formula; symmetry; case; functional; remark; result
InGaZnO4; P2/m; Li atom occupying a Zn lattice site, with its cations ordered, in its lowest form at each charge; HSEsol; "the supercell may bias an open shell's anisotropy; not checked against measurements"; "dE_f/dε_∥ ((001) biaxial strain, tension positive, charge state +1, EF = E_VBM) 48 meV/%; formation energy change per unit tensile strain under [100] uniaxial stress, q = +1, EF at the valence band maximum 1 meV/%"
hydroxylated α-cristobalite SiO2(101) (single silanols, 4.9 OH/nm²); -; "C atom (in C6H15HfN2; bonded to H, N, C and Hf) of the adsorbed product of the step O-Hf(NEtMe)3* → O-Hf(NEtMe)(NMeCHMe)* + HNEtMe (earlier: Hf(NEtMe)4 binds at O-H and loses NEtMe as HNEtMe), coverage 0.61 per nm²"; r2SCAN ΔSCF on r2SCAN+rVV10 geometries; "its lab check passed, but had no case like this; the product may have lower forms"; EB(C 1s) (adsorbate-free surface E_vac = 0, calibrated to one experimental line) 288.84 eV
amorphous HfO2 film surface with an areal OH density of 6.7/nm²; -; "reaction Hf(NEtMe)4 → HfC12H32N4(H)* (in which the surface's O-H bond parts, with what it took from the surface in brackets; Hf(NEtMe)4 = tetrakis(ethylmethylamido)hafnium) at a full inhibitor layer of butylphosphonic acid (bound by BuPO3H2 + OH* → PC4H10O3* + H2O; 3.3 per nm²), less one molecule per cell,, 1.19 nm² cell"; r2SCAN+rVV10; "not checked against measurements; from a constrained structure, not a true saddle; one patch of a glass that a learned potential made"; "apparent barrier (transition state vs. separated reactants) -1.39 eV; shift of the transition-state energy by the inhibitor, inhibited less uninhibited surface, each at its best site 0.22 eV"
the reaction RuF5* → RuF4* + F* on Ru(0001); -; -; harmonic transition-state theory on RPBE//rev-vdW-DF2; -; "log10 of the rate constant of the forward reaction in s⁻¹ at 200 °C 10.6; log10 of the rate constant of the forward reaction in s⁻¹ at 300 °C 11.0; log10 of the rate constant of the forward reaction in s⁻¹ at 400 °C 11.4; base-10 logarithm of the per-site reverse rate constant in s⁻¹ at 300 °C and unit coverages 8.0; log10 of the reaction probability per gas-surface collision at 300 °C 0.0"